Computed values

- FrCuO (francium copper oxide) (No. 63), (100) face, 6.1-Å-thick slab: MS0 E_vac − E_CBM 1.01 eV
- Co₂P₂O₇ (cobalt pyrophosphate) (No. 14), (010) face, 4.8-Å-thick slab: DFT-r2SCAN (remark: not the ground state) E_vac − E_CBM 4.98 eV